Calculated properties

Within RPBE on r²SCAN+rVV10 geometries, the short-circuited TiN(111)/Pca2_1-Hf0.5Zr0.5O2(001)/TiN(111) heterostructure with each electrode terminated by its Ti plane (8 cation planes thick, ordered alloy, rock-salt TiN strained to fit the film, abrupt single-domain model, polarization counted from cubic fluorite, with 1/2 F added for each outermost cation at its top interface, polarized toward the top interface) (remark: not checked against measurements; sensitive to spin) is found to have an out-of-plane E-field in the film (negative if depolarizing) of -0.6 MV/cm.
Within HSE06 on r²SCAN geometries, an O atom (bonded to 4 Ga at 1.89 to 2.17 Å) in amorphous ternary oxide containing indium and gallium in a mole ratio of 1 to 1 (defect-free, quenched sample 5) (remark: such values missed their lab check; a learned potential made the glass) is found to have a ¹⁷O C_Q of 3.19 MHz.